At the r2SCAN level, CoFeNbMg (P4/nmm, no. 129) (superlattice with a 1 + 1 repeat) shows an enthalpy of formation of 0.13 eV/atom.